{"formula": "monoclinic potassium lanthanum titanium oxide KLaTi2O6", "sg": "No. 12", "case": "uniaxial [010] strain of -2%", "xc": "mBEEF", "calculated minimum direct band gap [eV]": 3.993}